With scalar-relativistic r2SCAN, we obtain for an isolated pair of neutral Ne and Ga atoms (lowest electronic state found, spin-unrestricted) an expectation value of the S² operator with the atoms 0.45 Å apart of 0.75, an expectation value of the S² operator with the atoms 0.5 Å apart of 3.75, an expectation value of the S² operator with the atoms 0.6 Å apart of 3.75, an expectation value of the S² operator with the atoms 0.7 Å apart of 3.75, an expectation value of the S² operator with the atoms 0.8 Å apart of 0.77 and an expectation value of the S² operator with the atoms 0.9 Å apart of 0.76. With scalar-relativistic r2SCAN, we obtain for an isolated neutral N–Ru atom pair (lowest electronic state found, unrestricted calculation) an expectation value of the S² operator with the atoms 0.15 Å apart of 3.75, an expectation value of the S² operator with the atoms 0.2 Å apart of 0.75, an expectation value of the S² operator with the atoms 0.25 Å apart of 0.75, an expectation value of the S² operator with the atoms 0.3 Å apart of 0.75, an expectation value of the S² operator with the atoms 0.35 Å apart of 0.75 and an expectation value of the S² operator with the atoms 0.4 Å apart of 0.76. Calculations on an isolated pair of neutral B and Na atoms (lowest electronic state found, spin-unrestricted) with scalar-relativistic r2SCAN yield an expectation value of the S² operator with the atoms 0.6 Å apart of 2.00, an expectation value of the S² operator with the atoms 0.7 Å apart of 2.01, an expectation value of the S² operator with the atoms 0.8 Å apart of 2.01, an expectation value of the S² operator with the atoms 0.9 Å apart of 2.02, an expectation value of the S² operator with the atoms 1 Å apart of 2.02 and an expectation value of the S² operator with the atoms 1.1 Å apart of 2.03. Calculations on an isolated neutral Ne–Mn atom pair (lowest electronic state found, unrestricted calculation) with scalar-relativistic r2SCAN yield an expectation value of the S² operator with the atoms 1.5 Å apart of 8.81, an expectation value of the S² operator with the atoms 1.6 Å apart of 8.80, an expectation value of the S² operator with the atoms 1.8 Å apart of 8.80, an expectation value of the S² operator with the atoms 2 Å apart of 8.79, an expectation value of the S² operator with the atoms 2.2 Å apart of 8.78 and an expectation value of the S² operator with the atoms 2.4 Å apart of 8.78. With scalar-relativistic r2SCAN, we obtain for an isolated neutral Ne–Fe atom pair (lowest electronic state found, unrestricted calculation) an expectation value of the S² operator with the atoms 1 Å apart of 2.01, an expectation value of the S² operator with the atoms 1.1 Å apart of 2.01, an expectation value of the S² operator with the atoms 1.2 Å apart of 2.03, an expectation value of the S² operator with the atoms 1.3 Å apart of 6.03, an expectation value of the S² operator with the atoms 1.4 Å apart of 6.03 and an expectation value of the S² operator with the atoms 1.5 Å apart of 6.03. Calculations on an isolated neutral He–Re atom pair (lowest electronic state found, unrestricted calculation) with scalar-relativistic r2SCAN yield an expectation value of the S² operator with the atoms 2.4 Å apart of 8.79, an expectation value of the S² operator with the atoms 2.6 Å apart of 8.79, an expectation value of the S² operator with the atoms 2.8 Å apart of 8.79, an expectation value of the S² operator with the atoms 3 Å apart of 8.79 and an expectation value of the S² operator with the atoms 3.25 Å apart of 8.79. Calculations on an isolated neutral Li–Ar atom pair (lowest electronic state found, unrestricted calculation) with scalar-relativistic r2SCAN yield an expectation value of the S² operator with the atoms 0.6 Å apart of 0.75, an expectation value of the S² operator with the atoms 0.7 Å apart of 0.75, an expectation value of the S² operator with the atoms 0.8 Å apart of 0.75, an expectation value of the S² operator with the atoms 0.9 Å apart of 0.75, an expectation value of the S² operator with the atoms 1 Å apart of 0.75 and an expectation value of the S² operator with the atoms 1.1 Å apart of 0.75. With scalar-relativistic r2SCAN, we obtain for an isolated neutral Be–W atom pair (lowest electronic state found, unrestricted calculation) an expectation value of the S² operator with the atoms 0.15 Å apart of 2.00, an expectation value of the S² operator with the atoms 0.2 Å apart of 2.00, an expectation value of the S² operator with the atoms 0.25 Å apart of 1.00, an expectation value of the S² operator with the atoms 0.3 Å apart of 1.00, an expectation value of the S² operator with the atoms 0.35 Å apart of 1.00 and an expectation value of the S² operator with the atoms 0.4 Å apart of 2.01. Calculations on an isolated pair of neutral S and Re atoms (lowest electronic state found, spin-unrestricted) with scalar-relativistic r2SCAN yield an expectation value of the S² operator with the atoms 1.2 Å apart of 0.75, an expectation value of the S² operator with the atoms 1.3 Å apart of 0.75, an expectation value of the S² operator with the atoms 1.4 Å apart of 0.75, an expectation value of the S² operator with the atoms 1.5 Å apart of 0.76, an expectation value of the S² operator with the atoms 1.6 Å apart of 0.76 and an expectation value of the S² operator with the atoms 1.8 Å apart of 3.78. With scalar-relativistic r2SCAN, we obtain for an isolated neutral Ru–Lu atom pair (lowest electronic state found, unrestricted calculation) an expectation value of the S² operator with the atoms 0.35 Å apart of 0.76, an expectation value of the S² operator with the atoms 0.4 Å apart of 3.76, an expectation value of the S² operator with the atoms 0.45 Å apart of 0.75, an expectation value of the S² operator with the atoms 0.5 Å apart of 0.75, an expectation value of the S² operator with the atoms 0.6 Å apart of 0.75 and an expectation value of the S² operator with the atoms 0.7 Å apart of 0.76. With scalar-relativistic r2SCAN, we obtain for an isolated pair of neutral B and F atoms (lowest electronic state found, spin-unrestricted) an expectation value of the S² operator with the atoms 0.05 Å apart of 2.02, an expectation value of the S² operator with the atoms 0.07 Å apart of 0.00, an expectation value of the S² operator with the atoms 0.1 Å apart of 0.00, an expectation value of the S² operator with the atoms 0.125 Å apart of 0.00, an expectation value of the S² operator with the atoms 0.15 Å apart of 0.00 and an expectation value of the S² operator with the atoms 0.2 Å apart of 0.00. Calculations on an isolated neutral Mg–K atom pair (lowest electronic state found, unrestricted calculation) with scalar-relativistic r2SCAN yield an expectation value of the S² operator with the atoms 0.4 Å apart of 0.76, an expectation value of the S² operator with the atoms 0.45 Å apart of 3.76, an expectation value of the S² operator with the atoms 0.5 Å apart of 3.75, an expectation value of the S² operator with the atoms 0.6 Å apart of 3.75, an expectation value of the S² operator with the atoms 0.7 Å apart of 0.76 and an expectation value of the S² operator with the atoms 0.8 Å apart of 0.76. With scalar-relativistic r2SCAN, we obtain for an isolated neutral H–Li atom pair (lowest electronic state found, unrestricted calculation) an expectation value of the S² operator with the atoms 0.6 Å apart of 0.00, an expectation value of the S² operator with the atoms 0.7 Å apart of 0.00, an expectation value of the S² operator with the atoms 0.8 Å apart of 0.00, an expectation value of the S² operator with the atoms 0.9 Å apart of 0.00, an expectation value of the S² operator with the atoms 1 Å apart of 0.00 and an expectation value of the S² operator with the atoms 1.1 Å apart of 0.00. With scalar-relativistic r2SCAN, we obtain for an isolated neutral Au–Pb atom pair (lowest electronic state found, unrestricted calculation) an expectation value of the S² operator with the atoms 1.6 Å apart of 0.75, an expectation value of the S² operator with the atoms 1.8 Å apart of 0.75, an expectation value of the S² operator with the atoms 2 Å apart of 0.75, an expectation value of the S² operator with the atoms 2.2 Å apart of 0.75 and an expectation value of the S² operator with the atoms 2.4 Å apart of 0.75. Calculations on an isolated neutral K–Sc atom pair (lowest electronic state found, unrestricted calculation) with scalar-relativistic r2SCAN yield an expectation value of the S² operator with the atoms 1.1 Å apart of 2.03, an expectation value of the S² operator with the atoms 1.2 Å apart of 2.01, an expectation value of the S² operator with the atoms 1.3 Å apart of 2.02, an expectation value of the S² operator with the atoms 1.4 Å apart of 2.03, an expectation value of the S² operator with the atoms 1.5 Å apart of 2.03 and an expectation value of the S² operator with the atoms 1.6 Å apart of 2.04. Calculations on an isolated neutral B–Ca atom pair (lowest electronic state found, unrestricted calculation) with scalar-relativistic r2SCAN yield an expectation value of the S² operator with the atoms 0.8 Å apart of 0.75, an expectation value of the S² operator with the atoms 0.9 Å apart of 0.76, an expectation value of the S² operator with the atoms 1 Å apart of 0.76, an expectation value of the S² operator with the atoms 1.1 Å apart of 0.76, an expectation value of the S² operator with the atoms 1.2 Å apart of 0.76 and an expectation value of the S² operator with the atoms 1.3 Å apart of 0.76. With scalar-relativistic r2SCAN, we obtain for an isolated neutral Fe–Ni atom pair (lowest electronic state found, unrestricted calculation) an expectation value of the S² operator with the atoms 0.6 Å apart of 6.00, an expectation value of the S² operator with the atoms 0.7 Å apart of 2.02, an expectation value of the S² operator with the atoms 0.8 Å apart of 2.02, an expectation value of the S² operator with the atoms 0.9 Å apart of 2.02, an expectation value of the S² operator with the atoms 1 Å apart of 2.19 and an expectation value of the S² operator with the atoms 1.1 Å apart of 2.21. Calculations on an isolated neutral He–Ir atom pair (lowest electronic state found, unrestricted calculation) with scalar-relativistic r2SCAN yield an expectation value of the S² operator with the atoms 0.35 Å apart of 0.75, an expectation value of the S² operator with the atoms 0.4 Å apart of 0.75, an expectation value of the S² operator with the atoms 0.45 Å apart of 0.75, an expectation value of the S² operator with the atoms 0.5 Å apart of 0.75, an expectation value of the S² operator with the atoms 0.6 Å apart of 0.75 and an expectation value of the S² operator with the atoms 0.7 Å apart of 0.75. Calculations on an isolated neutral Ni–I atom pair (lowest electronic state found, unrestricted calculation) with scalar-relativistic r2SCAN yield an expectation value of the S² operator with the atoms 1.3 Å apart of 0.75, an expectation value of the S² operator with the atoms 1.4 Å apart of 0.75, an expectation value of the S² operator with the atoms 1.5 Å apart of 0.76, an expectation value of the S² operator with the atoms 1.6 Å apart of 0.76, an expectation value of the S² operator with the atoms 1.8 Å apart of 0.76 and an expectation value of the S² operator with the atoms 2 Å apart of 0.77. Calculations on an isolated neutral F–Hf atom pair (lowest electronic state found, unrestricted calculation) with scalar-relativistic r2SCAN yield an expectation value of the S² operator with the atoms 1.1 Å apart of 0.76, an expectation value of the S² operator with the atoms 1.2 Å apart of 0.76, an expectation value of the S² operator with the atoms 1.3 Å apart of 0.77, an expectation value of the S² operator with the atoms 1.4 Å apart of 0.77, an expectation value of the S² operator with the atoms 1.5 Å apart of 0.78 and an expectation value of the S² operator with the atoms 1.6 Å apart of 0.79. With scalar-relativistic r2SCAN, we obtain for an isolated pair of neutral As and Lu atoms (lowest electronic state found, spin-unrestricted) an expectation value of the S² operator with the atoms 1.4 Å apart of 0.00, an expectation value of the S² operator with the atoms 1.5 Å apart of 0.35, an expectation value of the S² operator with the atoms 1.6 Å apart of 0.48, an expectation value of the S² operator with the atoms 1.8 Å apart of 0.09, an expectation value of the S² operator with the atoms 2 Å apart of 0.00 and an expectation value of the S² operator with the atoms 2.2 Å apart of 0.00. Calculations on an isolated pair of neutral Ne atoms (lowest electronic state found, spin-unrestricted) with scalar-relativistic r2SCAN yield an expectation value of the S² operator with the atoms 1.4 Å apart of 0.00, an expectation value of the S² operator with the atoms 1.5 Å apart of 0.00, an expectation value of the S² operator with the atoms 1.6 Å apart of 0.00, an expectation value of the S² operator with the atoms 1.8 Å apart of 0.00, an expectation value of the S² operator with the atoms 2 Å apart of 0.00 and an expectation value of the S² operator with the atoms 2.2 Å apart of 0.00. Calculations on an isolated pair of neutral Ge and Bi atoms (lowest electronic state found, spin-unrestricted) with scalar-relativistic r2SCAN yield an expectation value of the S² operator with the atoms 0.8 Å apart of 0.76, an expectation value of the S² operator with the atoms 0.9 Å apart of 0.75, an expectation value of the S² operator with the atoms 1 Å apart of 0.75, an expectation value of the S² operator with the atoms 1.1 Å apart of 0.75, an expectation value of the S² operator with the atoms 1.2 Å apart of 0.75 and an expectation value of the S² operator with the atoms 1.3 Å apart of 0.75. Calculations on an isolated neutral F–Xe atom pair (lowest electronic state found, unrestricted calculation) with scalar-relativistic r2SCAN yield an expectation value of the S² operator with the atoms 1.1 Å apart of 0.75, an expectation value of the S² operator with the atoms 1.2 Å apart of 0.75, an expectation value of the S² operator with the atoms 1.3 Å apart of 0.75, an expectation value of the S² operator with the atoms 1.4 Å apart of 0.75, an expectation value of the S² operator with the atoms 1.5 Å apart of 0.75 and an expectation value of the S² operator with the atoms 1.6 Å apart of 0.75.